DFT results

Task: estimate the DFT-HSE06 result for Hf₃Ta₂O₁₁ (space group P2₁/c).
Answer: calculated band gap E_g 4.9 eV

Task: estimate the DFT-r2SCAN result for Na2PO3 (space group C2/m).
Answer: mass density 2.65 g/cm3, energy relative to competing phases 33 meV per atom and energy of cohesion 4.63 eV/atom